Calculated properties

We ran HSE06 on Pt2SeSO8 (Amm2) and found that its average volume per atom is 11.8 A^3/atom.
We ran r²SCAN on As replacing Fe (As_Fe) in FeB (Cmcm) (1 out of 12) and found that its a-axis lattice constant is 2.940 angstrom, its unit-cell edge length b is 7.628 angstrom, its c-axis length is 2.951 angstrom, its average bond length at the dopant site (7 nearest neighbors) is 2.308 angstrom and its ΔV_atom/V_atom is 2.653 %.
When Cd replacing Ga (Cd_Ga) (site 1 of 3) in Ca2Au3InGa4 (P-4m2) (x_Cd = 5%) is calculated with LDA, the average DOS within approximately ±0.4 eV of the Fermi level is 0.429 states/eV per atom.
We ran PBEsol on AcCN2F(010) surface (P2_1/m) (12.3 Å thick) and found that its IP is 4.61 eV.
We ran r²SCAN on LaHfNbN3(100) surface (P2_1/m) (11.1 Å thick) and found that its ⟨dNN⟩ is 2.195 angstrom, its slab thickness d between the centres of the outermost atoms is 9.748 angstrom and its smallest interatomic separation is 2.079 angstrom.
We ran LDA on MnPtSeS3 (Pm) (remark: not the ground state; doubtful: it includes the strain energy of another functional's geometry) and found that its mixing enthalpy with respect to P2/m MnPtSe4 and P2/m MnPtS4 is 1.491 meV atom⁻¹.
We ran PET-MAD-S 1.6 (machine-learned potential) on Ca replacing Zr (Ca_Zr) in 1T-ZrTe2 (P-3m1) (1 out of 9) (remark: doubtful: it includes the strain energy of another functional's geometry) and found that its energy of substitution is 0.73 eV.
When the (100) surface of Cs2IrCl4Br2 (I4/mmm) (3.7 Å film) is calculated with HSE06, the largest atomic spin magnetic moment is 0.673 μB.
We ran r²SCAN on In replacing Sn (In_Sn) in YZnSn (P6_3/mmc) (1 out of 12) (remark: doubtful) and found that its energy of substitution is 0.35 eV.
We ran PBEsol on a neutral Al vacancy (site 4 of 5) in ZnGa3Al12 (P4/mmm) (32-atom cell) and found that its average DOS within approximately ±0.4 eV of the Fermi level is 0.409 states/eV per atom.
We ran MS0 on Ba2Al4Si3Ge (P-4m2) and found that its average DOS within approximately ±0.4 eV of the Fermi level is 0.298 states/eV per atom.
We ran BEEF-vdW on Nb substituting for Zr (next to 4 S and 2 Se) in ZrSSe (Pm) (1 in 8) (remark: doubtful) and found that its energy of substitution is 2.12 eV.
When the (100) surface of Eu2CN2Cl2 (C2/m) (4.7 Å film) is calculated with HSE12, the conduction band minimum below the vacuum level is 1.34 eV.
When SrSb2(010) surface (P2_1/m) (13.0 Å thick) is calculated with r²SCAN, the E_surf is 0.55 J m-2.
We ran AM05 on NiAu4 (I4/m) (remark: doubtful: it includes the strain energy of another functional's geometry) and found that its E_form is 0.09 eV atom⁻¹.
When the (10-10) surface of Mg3Ir2PtIn3 (P-62m) (13.2 Å film) is calculated with TM (remark: doubtful: it includes the strain energy of another functional's geometry), the E_surf is 1.47 J m-2.
When ordered InAs0.2Sb0.8(100) surface (I-4) (15.2 Å thick) is calculated with PBEsol, the calculated lowest direct bandgap is 0.690 eV.
We ran PBEsol on Hf3NbAg4Ge8 (I4mm) and found that its average DOS within approximately ±0.4 eV of the Fermi level is 0.310 states/eV per atom and its mixing enthalpy with respect to P4/nmm HfAgGe2 and P4/nmm NbAgGe2 is -2.535 meV atom⁻¹.
When MgAuBiTe3 (P2_1/m) is calculated with r2SCAN+SOC, the average DOS within approximately ±0.4 eV of the Fermi level is 0.244 states/eV per atom.
We ran LDA on a neutral K vacancy (V_K) in K2MnSe2 (Ibam) (periodic cell with 30 atoms) (remark: not the ground state) and found that its cell spin magnetic moment is 29 μB and its largest atomic spin magnetic moment is 4.375 μB.
We ran rev-vdW-DF2 on La2PtPd2(001) surface (Immm) (4.0 Å thick) and found that its average DOS within approximately ±0.2 eV of the Fermi level is 1.144 states/eV per atom.
We ran optB88-vdW on Bi replacing Te (Bi_Te) (site 3 of 4) in Nb2MoSe2Te4 (P3m1) (1 out of 16) (remark: doubtful: the cells may differ in a second way, such as a distortion that only some of them made, so their differences needn't come from the stated change) and found that its average DOS within approximately ±0.4 eV of the Fermi level is 0.615 states/eV per atom.
We ran rVV10 on PNF2 (Cmc2_1) and found that its E_form is -1.74 eV atom⁻¹.
We ran HSE06+D3 on a two-dimensional crystal of YSiTe3 (P-31m) (3-layer slab) and found that its electron effective mass is 0.32 mₑ.